| Crystal | Space group | Functional | Remark | ΔH_mix relative to MgK2ZnF6 (Fm-3m) and MgK2ZnH6 (Fm-3m) [meV per atom] |
|---|---|---|---|---|
| ordered Mg0.5Zn0.5KHF2 | I4/mmm | B3LYP | doubtful: the cell and its end members may not have kept one structure | -54.02 |